First-principles data

Compound; Symmetry; Method; Energy relative to the I-4 order [meV/atom]
WZrS4; P1; DFT-PBE; -60.59